Simulation summary

| formula | symmetry | case | theory | total spin moment per cell [μB] | largest atomic spin magnetic moment [μB] |
|---|---|---|---|---|---|
| AgGaSnS4 | I-4 | Bi substituting for Sn, 1 in 5 | GGA-PBEsol | 0.972 | 0.131 |